- clean bixbyite In<sub>2</sub>O<sub>3</sub>(111) surface, Si atom (in Cl2HSi; bonded to H and 2 Cl, and to O of the surface) of reacted SiHCl3 (split into Cl2HSi (on O) and Cl (on In)), adsorbate coverage of 0.56 per nm²: r2SCAN+rVV10 (remark: other products may be lower) bond length d(Si-H) 1.47 Å, smallest bond length d(Si–Cl) 2.02 Å, largest bonded Si–Cl distance 2.11 Å, Si(adsorbate)-O(surface) bond distance 1.61 Å, z coordinate relative to the highest non-hydrogen atom of the slab without adsorbate 1.7 Å